{"formula": "monoclinic ZrO2", "sg": "P21/c", "case": "C on O's site next to C on O's site, charge 0, on the O site with 4 Zr at 2.15 to 2.27 Å and the O site with 3 Zr at 2.05 to 2.16 Å", "xc": "r2SCAN", "Bader charge of Zr (mean over 2 atoms 3.1 Å from the defect's centre) [e]": 2.61, "Bader charge of O (one atom 3.2 Å from the defect's centre) [e]": -1.30, "Bader charge of O (mean over 2 atoms 3.3 Å from the defect's centre) [e]": -1.33, "Bader charge of O (one atom 3.4 Å from the defect's centre) [e]": -1.31, "Bader charge of O (one atom 3.5 Å from the defect's centre) [e]": -1.29, "Bader charge of O (one atom 4.1 Å from the defect's centre) [e]": -1.36}